| crystal | space group | case | functional | remark | formation energy [eV per atom] | experiment |
|---|---|---|---|---|---|---|
| Ti5VRh6 | Immm | - | DFT-PBEsol | - | -0.72 | - |
| Nb2TiHfSc4Ge4 | No. 121 | - | MS1 | doubtful: it includes the strain energy of another functional's geometry | -0.71 | - |
| RbMnVBr6 | P312 | - | vdW-DF-cx | doubtful: it includes the strain energy of another functional's geometry | -1.32 | - |
| PdTaTe5 | No. 63 | free-standing 2D crystal, 1 monolayer | PET-OMAD-S (machine-learned potential) | doubtful: it includes the strain energy of another functional's geometry | -0.31 | - |
| Sn8Au2NiCo | No. 139 | - | DFT (LDA) | - | -0.06 | - |
| SnV4C2Se | No. 187 | - | rev-vdW-DF2 | doubtful: it includes the strain energy of another functional's geometry | -0.48 | - |
| Zn3PbSSe3 | No. 25 | - | AM05 | doubtful: it includes the strain energy of another functional's geometry | -0.51 | - |
| AlCu2Ni | No. 160 | - | DFT-PBEsol | - | -0.10 | - |
| AgSbTe2 | No. 12 | - | DFT-HSE06 | doubtful: it includes the strain energy of another functional's geometry | -0.11 | AgSbTe2 (Fm-3m): formation enthalpy = -44.5 kJ/mol (298 K, EMF) |
| Sr2CaIr | Pnma | - | DFT-HSE06 | doubtful: it includes the strain energy of another functional's geometry | -0.18 | - |
| Zn3Ca2Sr2 | No. 166 | - | optPBE-vdW | - | -0.22 | - |
| AlB3P2As2 | No. 156 | - | vdW-DF | doubtful: it includes the strain energy of another functional's geometry | -0.07 | - |
| CaMg2AsP | Cmmm | - | MACE-MPA-0 (machine-learned potential) | - | -0.73 | - |
| Ga2AlSi3P3 | No. 8 | - | PET-OMat-S (machine-learned potential) | - | -0.30 | - |
| InAl3Au4Ti4 | No. 44 | - | DFT-r2SCAN | - | -0.48 | - |
| Mo3Ta | No. 12 | - | DFT-r2SCAN | - | -0.13 | - |
| valentinite (Sb2O3) | - | - | DFT-PBEsol | - | -1.41 | formation enthalpy = -165.4 kcal/mol (orthorhombic) |
| MnFe2Co2 | Fmmm | - | DFT-r2SCAN | - | 0.01 | - |
| PdPt2Ca3Sr | No. 160 | - | PET-OMat-S (machine-learned potential) | - | -0.75 | - |
| LuScS2Br2 | Pmm2 | - | HSE06+D3(BJ) | doubtful: it includes the strain energy of another functional's geometry | -2.30 | - |
| PdPbBa2O4 | No. 139 | - | WC | - | -1.85 | - |
| Al3Au2NiZrSc2 | No. 38 | - | DFT-r2SCAN | - | -0.78 | - |
| AlZrHf4 | No. 174 | - | RPA@r2SCAN | - | -0.11 | - |
| Sn2Pb2SeTe3 | No. 166 | - | DFT-r2SCAN | - | -0.41 | - |